Computed values

bare Ag(111) slab, surface Ag atom (bonded to 2 H and 9 Ag; 0.1 Å above the adsorbate-free surface's top heavy atom) beside the adsorbed product of the step H2 → H* + H* (H2 dissociates at a bond to H), θ = 0.87 nm⁻² by PBEsol ΔSCF on r2SCAN+rVV10 geometries (remark: the product may have lower forms) → E<sub>B</sub>(Ag 3d5/2) (E<sub>F</sub> = 0, calibrated to one experimental line) 368.43 eV, Ag 3d5/2 CLS relative to the substrate component 0.11 eV